Computed values

Calculations on Pd substituting for Al at the (111) antiphase boundary in scandium trialuminide (Pm$\bar{3}$m, no. 221) (with a shift of 1/2[1-10]) with r2SCAN (VASP) yield a Bader charge of Pd (on the site nearest the fault plane) of -1.9 e, a shortest Pd-Al distance (on the site nearest the fault plane) of 2.745 Å, a displacement of Pd off its site (on the site nearest the fault plane) of 0.07 Å, a Bader charge of Pd (far from the fault) of -1.9 e, a shortest Pd-Al distance (far from the fault) of 2.801 Å and a displacement of Pd off its site (far from the fault) of 0.00 Å. With r2SCAN+rVV10, we obtain for isolated Pd atom on defective free-standing ML 1H-MoS$_{2}$ (one V_S, upper S sublayer) (where it lands from below) a Bader charge of Pd of 0.23 e, a Hirshfeld moment of Pd of 0.00 μB, a net spin moment of 0 μB, a shortest Pd-S distance of 2.31 Å and a shortest Pd-Mo distance of 2.77 Å. With r2SCAN+rVV10, we obtain for single Pd adatom on free-standing pristine graphene (where it lands) a Bader charge of Pd of 0.19 e, a Hirshfeld moment of Pd of 0.00 μB, a net spin moment of 0 μB and a shortest Pd-C distance of 2.16 Å.